Calculated properties

Compound	Space group	Case	Theory	Remark	Surface energy γ [J/m2]
RhPt8Pd2	C2/m	(100) surface, 6.8 Å film	HSE12s	doubtful: it includes the strain energy of another functional's geometry	1.69